Ge<sub>5</sub>Si (P3m1, No. 156), P substitutional on Si (P<sub>Si</sub>) (site 2 of 2), 1 of 6 replaced; DFT-r2SCAN; ΔE<sub>sub</sub>: 0.56 eV
HfZrSeTe<sub>3</sub> (P3m1, No. 156), Sb substitutional on Te (Sb<sub>Te</sub>) (site 2 of 6), 1 of 18 replaced; PET-MAD-S 1.6 (machine-learned potential) (remark: doubtful: it includes the strain energy of another functional's geometry); ΔE<sub>sub</sub>: 1.58 eV
Pd2In3 (P-3m1), Sn substituting for In (11-fold site), 1 in 18; DFT-PBEsol (remark: doubtful: it includes the strain energy of another functional's geometry); ΔE<sub>sub</sub>: 0.21 eV
SnSb<sub>2</sub>Se<sub>2</sub>Te<sub>2</sub> (R3m, No. 160), In substitutional on Sn (In<sub>Sn</sub>), 1 of 4 replaced; DFT-r2SCAN (remark: doubtful: it includes the strain energy of another functional's geometry); ΔE<sub>sub</sub>: -0.11 eV
MgCdZn<sub>4</sub>O<sub>6</sub> (P1, No. 1), Mn substitutional on Zn (Mn<sub>Zn</sub>) (site 4 of 4), 1 of 8 replaced; DFT-r2SCAN; ΔE<sub>sub</sub>: -0.51 eV
GaAl4As3Sb2 (Cm), Sn substituting for Sb (site 1 of 2), 1 in 6; DFT-PBEsol; ΔE<sub>sub</sub>: 1.01 eV
In<sub>2</sub>GaAl<sub>2</sub>As<sub>5</sub> (Cm, No. 8), Se substitutional on As (Se<sub>As</sub>) (next to 1 Al and 3 In), 1 of 15 replaced; revPBE (remark: doubtful: it includes the strain energy of another functional's geometry); ΔE<sub>sub</sub>: 0.02 eV
SnGe2SeTe2 (P3m1), Sb substituting for Ge (next to 6 Te), 1 in 8; SevenNet-0 (machine-learned potential); ΔE<sub>sub</sub>: 0.12 eV
Fe2CoNi (Pmm2), Pt substituting for Ni (next to 3 Co, 8 Fe and 1 Ni), 1 in 6; DFT-PBEsol; ΔE<sub>sub</sub>: -0.26 eV
ZrNbCN (P4/mmm, No. 123), P substitutional on C (P<sub>C</sub>), +3.6% biaxial strain in the (001) plane (indexed on the ordered cell), 1 in 8; SevenNet-0 (machine-learned potential); ΔE<sub>sub</sub>: -0.02 eV
IrCo<sub>2</sub>NiAl<sub>4</sub> (P4/mmm, No. 123), Pd substitutional on Ni (Pd<sub>Ni</sub>), 1 of 4 replaced; DFT (LDA) (remark: doubtful: it includes the strain energy of another functional's geometry); ΔE<sub>sub</sub>: -0.20 eV
A15 Nb<sub>3</sub>Pt, Au substitutional on Pt (Au<sub>Pt</sub>), 1 of 8 replaced; DFT-PBE (remark: doubtful: it includes the strain energy of another functional's geometry); ΔE<sub>sub</sub>: 1.17 eV
Ag, Fe substitutional (Fe<sub>Ag</sub>), 1 of 27 replaced; WC (remark: doubtful: it includes the strain energy of another functional's geometry); ΔE<sub>sub</sub>: 1.42 eV
RbZn4As3 (P4/mmm), Si substituting for As (8-fold site), 1 in 12; SevenNet-0+D3(BJ) (machine-learned potential); ΔE<sub>sub</sub>: 0.53 eV
InAlSb<sub>2</sub> (I-42d, No. 122), Te substitutional on Sb (Te<sub>Sb</sub>), 1 of 16 replaced; DFT-r2SCAN (remark: doubtful: it includes the strain energy of another functional's geometry); ΔE<sub>sub</sub>: 0.21 eV
Na<sub>2</sub>ZnGeO<sub>4</sub> (C2/m, No. 12), Cu substitutional on Zn (Cu<sub>Zn</sub>), 1 of 4 replaced; BLYP (remark: doubtful: it includes the strain energy of another functional's geometry); ΔE<sub>sub</sub>: 2.14 eV
Si<sub>7</sub>C (P-1, No. 2), N substitutional on C (N<sub>C</sub>), 1 of 4 replaced; optB88-vdW (remark: doubtful: it includes the strain energy of another functional's geometry); ΔE<sub>sub</sub>: -0.91 eV
15R-ZnS, Bi substitutional on S (Bi<sub>S</sub>) (site 4 of 5), 1 of 20 replaced; DFT-r2SCAN; ΔE<sub>sub</sub>: 3.96 eV
Ba<sub>2</sub>SnO<sub>4</sub> (Pbam, No. 55), In substitutional on Sn (In<sub>Sn</sub>), 1 of 4 replaced; SevenNet-0 (machine-learned potential); ΔE<sub>sub</sub>: 1.23 eV
Al<sub>2</sub>O<sub>3</sub> (R-3, No. 148), N substitutional on O (N<sub>O</sub>), 1 of 24 replaced; DFT-PBE; ΔE<sub>sub</sub>: 5.47 eV
Ge5SiN8 (R-3m), Al substituting for Ge (4-fold site), 1 in 10; DFT-PBEsol; ΔE<sub>sub</sub>: -0.81 eV
MoSiC2 (P3m1), As substituting for C (next to 4 Mo), 1 in 16; PET-OMat-S (machine-learned potential); ΔE<sub>sub</sub>: 0.60 eV
AlCu (P-6m2), Si substituting for Al, 1 in 18; DFT-PBEsol (remark: doubtful: it includes the strain energy of another functional's geometry); ΔE<sub>sub</sub>: 0.64 eV
Y<sub>2</sub>Te<sub>5</sub> (P2<sub>1</sub>/m, No. 11), P substitutional on Te (P<sub>Te</sub>) (site 4 of 5), 1 of 20 replaced; DFT (LDA) (remark: doubtful: it includes the strain energy of another functional's geometry); ΔE<sub>sub</sub>: 1.76 eV
HfZrSnSe<sub>6</sub> (P3m1, No. 156), Bi substitutional on Se (Bi<sub>Se</sub>) (site 6 of 6), 1 of 24 replaced; PBE+D3(BJ); ΔE<sub>sub</sub>: 2.56 eV
fluorite-type CoSi2 (Fm-3m), Zn substituting for Co, 1 in 8; DFT (LDA); ΔE<sub>sub</sub>: 2.51 eV
AlBN2, Zn substituting for B in a sheet, 1 in 8; PET-OMat-S (machine-learned potential); ΔE<sub>sub</sub>: 3.03 eV
NaAu2 (Fd-3m), Zn substituting for Au, 1 in 16; MACE-MPA-0 (machine-learned potential); ΔE<sub>sub</sub>: 0.02 eV
MgZnSi<sub>2</sub>N<sub>4</sub> (P2<sub>1</sub>, No. 4), S substitutional on N (S<sub>N</sub>) (site 2 of 4), 1 of 16 replaced; DFT-PBE; ΔE<sub>sub</sub>: 3.32 eV
TaNb<sub>5</sub>N<sub>6</sub> (Pmm2, No. 25), O substitutional on N (O<sub>N</sub>) (site 4 of 4), 1 of 12 replaced; DFT-PBE (remark: doubtful: it includes the strain energy of another functional's geometry); ΔE<sub>sub</sub>: -0.67 eV
δ-WN (P-6m2), Mo substituting for W, 1 in 18; PET-MAD-S 1.6 (machine-learned potential); ΔE<sub>sub</sub>: -0.58 eV
CoAl7 (P-1), Ni substituting for Co, 1 in 4; PET-OMat-S (machine-learned potential); ΔE<sub>sub</sub>: -0.18 eV